{"compound": "free-standing (-111) slab of monoclinic (P21/c) HfO2 with 5 cation layers", "system": "HF uptake: 1 per 44 Å² per face", "method": "one-shot HSE06 on r²SCAN+rVV10 orbitals and geometries", "remark": "not checked against measurements; sensitive to the arrangement of H", "ionisation energy minus that of the adsorbate-free film (taken from the bulk valence band edge, mean of both sides) [eV]": -0.05}
{"compound": "t-ZrO2 (101) slab in vacuum (P42/nmc, 3 cation layers)", "system": "Miller indices referred to a 3.6 × 3.6 × 5.2 Å cell, 4 H2O adsorbed per 45 Å² surface cell on each side", "method": "one-shot HSE06 on r²SCAN+rVV10 orbitals and geometries", "remark": "not checked against measurements; sensitive to the arrangement of H", "ionisation energy minus that of the adsorbate-free film (taken from the bulk valence band edge, mean of both sides) [eV]": -1.68}